Task: estimate the DFT (PBE) result for tantalum dioxyfluoride in P4_2/mmc (at 4.5 GPa).
Answer: change in volume -2.320 %

Q: What does DFT (PBE) give for PbSnSTe in R3m (at 1 GPa)?
A: The change in volume is -2.637 %.

Task: estimate the rev-vdW-DF2 result for WTaSe2Te2 in P3m1 (at 2 GPa).
Answer: change in volume -4.184 %

Task: estimate the PBE+D3(BJ) result for TaMoS2Te2 in P3m1 (at 3 GPa).
Answer: change in volume -4.831 %

Task: estimate the DFT (PBEsol) result for niobium phosphide in I4_1md (at 2 GPa).
Answer: change in volume -0.954 %

Task: estimate the DFT-LDA result for Ca2TiMnO6 in P4/mmm (at 8 GPa) (remark: not the ground state).
Answer: change in volume -3.486 %

Task: estimate the r2SCAN meta-GGA result for La2Y2Si3 in P-6m2 (at 3 GPa).
Answer: change in volume -5.194 %

Task: estimate the rev-vdW-DF2 result for SnReS4 in P3m1 (at 0.5 GPa).
Answer: change in volume -1.387 %

Q: What does DFT (PBEsol) give for BaPbHf2O6 in P4/mmm (at 2.5 GPa)?
A: The change in volume is -1.395 %.

Q: What does DFT (PBEsol) give for Ba2SbNbTe6 in P-3m1 (at 2 GPa)?
A: The change in volume is -5.838 %.

Q: What does DFT (PBEsol) give for paraelectric lithium niobate in R-3c (at 16 GPa)?
A: The change in volume is -8.153 %.

Q: What does rVV10 give for Al2NCl in P3m1 (at 4 GPa)?
A: The change in volume is -11.44 %.

Task: estimate the DFT (PBE) result for 4H-silicon carbide in P6_3mc (at 10 GPa).
Answer: change in volume -4.226 %

Q: What does r2SCAN meta-GGA give for Ta2Nb5VN8 in P3m1 (at 6 GPa)?
A: The change in volume is -2.397 %.

Task: estimate the rev-vdW-DF2 result for PbZnS2 in P-6m2 (at 1 GPa).
Answer: change in volume -5.348 %

Q: What does DFT (PBEsol) give for PbSnCdSe3 in I4mm (at 8 GPa)?
A: The change in volume is -10.60 %.

Q: What does DFT (PBEsol) give for CoRhAs in P-62m (at 2 GPa)?
A: The change in volume is -0.954 %.

Task: estimate the rev-vdW-DF2 result for SnSiNSb in P3m1 (at 2 GPa).
Answer: change in volume -6.642 %

Q: What does r2SCAN meta-GGA give for PbSrSn2O6 in P-6m2 (at 1.5 GPa)?
A: The change in volume is -1.793 %.

Task: estimate the DFT (PBEsol) result for Ag2CoAl in P4/mmm (at 2 GPa).
Answer: change in volume -1.294 %

Q: What does DFT (PBE) give for YNbO4 in P-4m2 (at 12 GPa)?
A: The change in volume is -6.329 %.

Q: What does DFT (PBEsol) give for MoP in P-6m2 (at 5 GPa)?
A: The change in volume is -2.031 %.

Q: What does DFT (PBEsol) give for Pb2HfTiO6 in P4/mmm (at 6 GPa)?
A: The change in volume is -3.012 %.

Q: What does r2SCAN meta-GGA give for Rb5AgTe3 in P-62m (at 1 GPa)?
A: The change in volume is -9.243 %.